chalcopyrite CdSnAs2 (space group I-42d, #122), -1.5% (110) biaxial strain
functional: PBEsol
strain normal to the (110) plane: 1.236 %